Computed values

Task: estimate the WC result for LiAgTa2O6 [R3].
Answer: CBM effective mass 0.86 m0

Q: What does PET-OMat-S (machine-learned potential) give for Ge2 Pb2 Se3 Te3 [Cm, #8] (+4.5% uniaxial strain along [010], other dimensions held)?
A: The total energy per atom referenced to zero strain is 11.43 meV/atom and the σ (uniaxial, tension positive) is 2.704 GPa.

Q: What does DFT (LDA) give for Hf2 O8 Ta1 Ti1 [Pmm2, #25] (remark: doubtful)?
A: The DOS within ~0.4 eV of E_F is 0.308 states/eV per atom and the spin polarization around the Fermi energy is 48.95 %.

Task: estimate the AM05 result for S1 Se1 Zn2 [R3m, #160].
Answer: atomic volume 20.9 Å3/atom

Q: What does rigid-ion Morse (force field) give for Ba1 O9 Sr2 Zr3 [P-3m1, #164]?
A: The atomic volume is 14.5 Å3/atom.

Task: estimate the DFT-PBE result for Al4 C6 Zr3 [R-3m, #166] (remark: doubtful: it includes the strain energy of another functional's geometry).
Answer: formation energy per atom -0.50 eV/atom

Q: What does DFT-PBE give for Al3 Ga2 [C2/m, #12] (-3.6% biaxial strain in the (001) plane, other dimensions held) (remark: doubtful)?
A: The total energy per atom referenced to zero strain is 22.85 meV/atom.

Task: estimate the rigid-ion Morse (force field) result for O4 Si1 Sn1 [P-3m1, #164].
Answer: VRH shear modulus G 26.78 GPa, E_VRH 73.23 GPa, C11 120.9 GPa, C12 64.17 GPa, C13 70.32 GPa and C33 201.4 GPa

Q: What does LAK give for Al1 La2 Lu1 O6 [C2/m, #12] (-3.6% uniaxial strain along [010])?
A: The CBM effective mass is 1.12 m0.

Q: What does SevenNet-0 (machine-learned potential) give for Li1 Na1 O1 S1 [P3m1, #156]?
A: The lowest optical phonon frequency at Γ (imaginary shown as negative) is -72.01 cm-1.

Q: What does DFT-r2SCAN give for a two-dimensional crystal of Hf1 S2 Se2 Sn1?
A: The calculated band gap is 0.00 eV.

Task: estimate the MACE-MPA-0 (machine-learned potential) result for SnSiC2 [P-4m2] (+1.5% biaxial strain in the (110) plane).
Answer: atomic volume 13.5 Å3/atom